Q: What does r2SCAN meta-GGA give for hexagonal ScRhIn (P-62m, hexagonal)?
A: The ratio of absorption cross-section to particle volume for a small sphere suspended in water at wavelengths of 400 to 700 nm is 13 μm²/μm³ and the ratio of absorption cross-section to particle volume for a small sphere suspended in water at wavelengths of 700 to 1350 nm is 7.2 μm²/μm³.

Q: What does r2SCAN+rVV10 give for orthorhombic RbPbInTe<sub>3</sub> (Cmcm, orthorhombic)?
A: The number of electrons in occupied 4p states per Rb atom is 6.0, the normalized first moment of the occupied Rb 4p projected density of states about the VBM is -11.41 eV, the number of electrons in occupied 6s states per Pb atom is 2.0, the normalized first moment of the occupied Pb 6s projected density of states about the VBM is -7.23 eV, the number of electrons in occupied 6p states per Pb atom is 1.7 and the number of electrons in occupied 5s states per In atom is 1.1.